First-principles data

silicon oxycarbide (amorphous, 9 at% C, 0 at% H, model formula Si42C10O64), reaction Si-C + NH3 → Si-NH2 + H-C of one molecule with one Si-C bond, at one 2.05 Å Si–C bond selected for a low transition-state energy, attacked Si coordinated by 2 O and 2 C, leaving C by 4 Si at 100°, 101° and 113° to that bond by PBE0-D3(BJ) on r2SCAN+rVV10 geometries (remark: the same calculation in r2SCAN+rVV10 missed its lab check on reaction energies; the glass is a bond-switching model) => ΔrE relative to the infinitely separated molecule and glass, negative if exoergic -0.42 eV
AlNaGe (P4/nmm, #129), r2SCAN-relaxed structure by LAK + Boltzmann transport with a constant mean free path (remark: the same calculation in r2SCAN missed its lab check; so anisotropic that a polycrystal's value can lie far from the mean) => ordinary Hall coefficient for B ∥ a and ωcτ ≪ 1 at 295 K (RH < 0 for electrons) 254 ×10⁻¹⁰ m³/C, low-field ordinary Hall coefficient RH at 295 K for B ∥ c -3.92 ×10⁻¹⁰ m³/C, ordinary Hall coefficient R0 in the weak-field limit at 295 K, averaged over directions (negative for electron-like carriers) 168 ×10⁻¹⁰ m³/C
amorphous multicomponent oxide with In, Ga and Zn cations in a mole ratio of 4:2:3, O atom (bonded to 2 In and 2 Ga at 1.88 to 2.44 Å), defect-free, melt-quenched sample 5 by r2SCAN with semicore states (remark: such values missed their lab check; a learned potential made the glass) => electric quadrupole coupling constant C_Q of the O-17 nucleus 4.66 MHz
an isolated pair of neutral Rb and W atoms, lowest electronic state found, relative to the separate atoms by scalar-relativistic CCSD(T) (remark: not checked against measurements) => interaction energy at a separation of 0.6 Å 1682.3 eV, interaction energy at a separation of 0.7 Å 952.6 eV, interaction energy at a separation of 0.8 Å 574.3 eV, interaction energy at a separation of 0.9 Å 358.0 eV, interaction energy at a separation of 1 Å 227.5 eV
gaseous Bi(SH)3, name: tris(sulfanyl)bismuth by ωB97X-D3(BJ) => centre-to-ligand Bi–S distance 2.486 Å, minimum bond angle θ(S–Bi–S) 92 deg, θ_max(S–Bi–S) 99 deg
reaction HCN* → CH* + N* on Si-terminated ZrSi2(021) (axes c < a < b) by optB88-vdW//rev-vdW-DF2 (remark: not checked against measurements) => ΔrE for separately adsorbed species -1.09 eV
supported Ta_5 cluster on a graphene sheet, most stable horizontal arrangement by r2SCAN+rVV10 => closest Ta···Ta contact within the cluster 2.44 Å, shortest interatomic distance to C in the surface 2.18 Å, total Bader charge of the cluster 2.44 e, sum of the Hirshfeld spin moments of the cluster atoms 2.5 μ_B, adhesion energy of the cluster to the support, without cluster relaxation energy (positive = attractive) 4.66 eV
4H-SiC(000-1) with bilayer-height steps and H termination away from the reaction site, reaction C2H2(g) → C2H2* (addition to dangling bonds; one C atom bonds to each site) at an atom of a step's edge and a top atom bonded to it (bare Si and bare C), surface cell area 2.62 nm² by r2SCAN+rVV10 => C-Si bond length of the newly formed bond in the product 1.87 Å, product-state bond length of the newly formed C–C bond 1.52 Å
β-moly disilicide (P6222, #180), H interstitial (H_i), μi = μi(pure element) for every species by rev-vdW-DF2 with HSE06 band edges (remark: an unsure finite-size correction; not checked against measurements) => formation energy (EF = Eg/2) 1.90 eV, thermodynamically stable charge state at EF = E_VBM + Eg/2 1 e
Mo(NH2)F6 adsorbed on the Mo/N-terminated (001) surface of β-Mo2N by r2SCAN+rVV10//rev-vdW-DF2 (remark: the same calculation in rev-vdW-DF2 missed its lab check; may include the slab's own magnetism) => formation energy referenced to solid Mo and gas-phase HF, NH3 and H2 -7.06 eV
disilicon dinitride oxide (Si2N2O), O knock-on, sinoite structure, c < b < a, PKA bonded to 2 Si, 200-atom supercell, 0 K, recoil along [0.34 -0.12 -1], 70° from the direction to a bonded neighbor, impact parameter 0.9 Å with the N atom 3.4 Å ahead, single trajectory, PKA energy 10.9 eV by r2SCAN molecular dynamics => minimum O–Si distance reached in the cell 1.54 Å, minimum Si–Si distance reached in the cell 2.45 Å
zinc blende SiGe, Si vacancy (V_Si), chemically ordered alloy, total spin moment of 3 μ_B in the -1 charge state and 2 μ_B in the -2 charge state by HSE06 (remark: the spin is unsure; such energies were too low in their lab check) => vertical emission energy for radiative electron capture at charge state -1 0.11 eV, vertical optical transition energy for electron ionization at q = -2 0.44 eV, vertical photoluminescence energy for hole capture at charge -2 0.65 eV, optical ionization energy (vertical) for hole detrapping from charge -1 0.98 eV
the reaction cyclo[CH(SiCl)CHCHCHCH]* → cyclo[CH(Si)CHCHCHCH]* + Cl* on Ni-terminated δ-Ni2Si(100) (axes b < a < c) by r2SCAN+rVV10//rev-vdW-DF2 (remark: not checked against measurements) => ΔrE for separately adsorbed species -0.45 eV
gas-phase reaction Hf(CH3O)(MeCp)2(CH3) + Si(NH2)4 → Hf(NHSi(NH2)3)(CH3O)(MeCp)(CH3) + MeCpH, second reactant: a molecular model of an amino group; surface modeled: silicon nitride; MeCpH: 1-methylcyclopentadiene by transition-state theory with Eckart tunneling on PBE0-D3(BJ)//ωB97X-D3(BJ) (remark: not checked against measurements; another of the model's groups binds in the highest saddle, which may lie too low) => log10 rate constant (cm3 molecule-1 s-1, 100 °C, high-P limit) -26.2, log10 rate constant (cm3 molecule-1 s-1, 200 °C, high-P limit) -24.3, log10 rate constant (cm3 molecule-1 s-1, 300 °C, high-P limit) -23.0, log10 rate constant (cm3 molecule-1 s-1, 400 °C, high-P limit) -22.0
clean m-HfO2(-111), C atom (bonded to 3 H and C; one of 2 alike) of intact adsorbed acetylacetone (enol), coverage = 0.76/nm2 by HSE06 ΔSCF on r2SCAN+rVV10 geometries (remark: its lab check passed, but had no case like this; at best metastable, as a reacted form is lower) => C 1s core-level binding energy (CLBE, from the surface's pre-adsorption vacuum level, aligned to one measured peak) 290.04 eV
amorphous InGaZnO4 of low density (4.75 g/cm³), Ga atom (bonded to 4 O at 1.83 to 1.90 Å), defect-free, quenched sample 7 by LAK on r2SCAN geometries (remark: such values missed their lab check; a learned potential made the glass) => ⁷¹Ga quadrupole coupling C_Q (eQV_zz/h) -18.3 MHz
the Ir adatom on fcc Ir(100), in a larger cell of 175 sites, ideal cut by RPBE (remark: not checked against measurements) => formation energy E_f, bulk reference 0.65 eV
electron-impact fragmentation of GeHI2 gas into the cation GeI2⁺ and the atomic anion H⁻ by r2SCAN-D4//ωB97X-D3(BJ) (remark: not checked against measurements) => 0 K thermochemical threshold energy 9.71 eV
gaseous SnCl4(py)⁺, doublet, in loosely held pieces, cation of: tetrachloro(pyridine)tin by ωB97X-D3(BJ) (remark: DFT may falsely share the charge between the ion's pieces) => shortest Sn–Cl interatomic distance 2.246 Å, distance between the tin and nitrogen atoms 3.476 Å
CH2CCHCCH on the Ni/Si-terminated NiSi(010) surface (b < a < c setting) by RPBE//rev-vdW-DF2 (remark: the same calculation in rev-vdW-DF2 missed its lab check on binding energies) => adsorption Gibbs free energy ΔG_ads(T, p) at T = 200 °C and p = 10 Pa, harmonic approximation -1.43 eV, adsorption Gibbs free energy ΔG_ads(T, p) at T = 300 °C and p = 10 Pa, harmonic approximation -1.08 eV, adsorption Gibbs free energy ΔG_ads(T, p) at T = 400 °C and p = 10 Pa, harmonic approximation -0.74 eV
H-terminated Si(111) (one H per surface Si atom), etch step (*Si)3SiH + I(g) → (*Si)3Si• + HI(g) (I• taking H), 1.15 nm² supercell by r2SCAN+rVV10 (remark: the saddle may be that of another motion) => outward dipole moment of the cell at the TS relative to the unreacted surface -0.05 e Å, Hirshfeld charge on the reacting Si atom at the transition state 0.01 e, Hirshfeld charge on the reacting H atom at the transition state 0.03 e, Hirshfeld charge on the reacting I atom at the transition state -0.01 e
SiBr2CH3* → CH3* + SiBr2* on Si-terminated Mo3Si(110) by harmonic transition-state theory on RPBE//rev-vdW-DF2 => log10 of the forward rate constant in s⁻¹ at 200 °C 0.0, log10 of the forward rate constant in s⁻¹ at 300 °C 2.2, log10 of the forward rate constant in s⁻¹ at 400 °C 3.7, log10 of the reverse rate coefficient in s⁻¹ per surface site at 300 °C, for unit coverages of the reacting species 3.6
bare (111) face of copper, inhibitor layer of HCOOH (bound by HCOOH → CHO2* + ½ H2), 1.48 nm² surface unit cell by rev-vdW-DF2//r2SCAN+rVV10 (remark: r2SCAN+rVV10 missed its lab check on layers' densities and losses) => differential reaction energy per molecule between coverages of 4.7 and 5.4 nm⁻² -0.52 eV, differential reaction energy per molecule between coverages of 5.4 and 6.1 nm⁻² -0.39 eV, differential reaction energy per molecule between coverages of 6.1 and 6.7 nm⁻² -0.14 eV, differential reaction energy per molecule between coverages of 6.7 and 7.4 nm⁻² 0.20 eV
gold (Au) (Fm-3m, #225), isolated 0.48 nm thick (111) slab, thickness of 2 atomic planes by r2SCAN (remark: not checked against measurements) => energy per atom relative to the bulk crystal at 0 K 0.395 eV per atom, (E − E_bulk)/A at 0 K (A the nominal surface area) 0.86 J/m2